First-principles data

[r²SCAN] La2Pt2SiGe3 (#38), -1.5% axial strain in the [001] direction: mean atomic volume = 20.7 A^3/atom
[r2SCAN+D3(BJ)] Sb8Se5STe6 (#8), -1.5% axial strain in the [100] direction: mean atomic volume = 29.2 A^3/atom